DFT results

NbZn3 on Ga2AsP(001) was studied in r2SCAN with HSE06 band edges (remark: this method failed its lab check), where its electron injection barrier equals 1.07 eV and its hole injection barrier equals 0.74 eV.

Within r2SCAN with HSE06 band edges, a Gd/BAs(001) Schottky contact (remark: this method failed a lab check: a barrier's change between two contacts on one III–V crystal; this method failed a lab check: a barrier's change between two nitrides or other such compounds on Si or Ge; 4f levels left out) is found to have an electron injection barrier of 1.18 eV and a hole injection barrier of 0.58 eV.